{"compound": "Cu3 Dy1 Fe4 O12", "space_group": "Im-3", "method": "HSE06", "remark": "doubtful: the run may have ended in a false, metastable or unconverged electronic or spin state", "electronic DOS in a window of about ±0.4 eV centered on the Fermi energy [states/eV per atom]": 0.227, "DOS spin polarization near E_F [%]": -100, "maximum local spin moment [Bohr magnetons]": 4.938}